At the HSE06 level, Cd₂MnP₂O₈ [P1̄] shows a sizes of the largest moments within atomic spheres (Mn) of 4.23 μB.
At the HSE06 level, LiMgMoF6 [P-31c] shows a sizes of the largest moments within atomic spheres (Mo) of 1.76 μB.
At the HSE06 level, PtPdRb₄As₂ [C2/m] shows a sizes of the largest moments within atomic spheres (Pt) of 0.27 μB, a sizes of the largest moments within atomic spheres (As) of 0.12 μB and a sizes of the largest moments within atomic spheres (Pd) of 0.11 μB.
According to HSE06, Li2Mn3TeO8 [C2/c] has a sizes of the largest moments within atomic spheres (Mn) of 4.16 μB.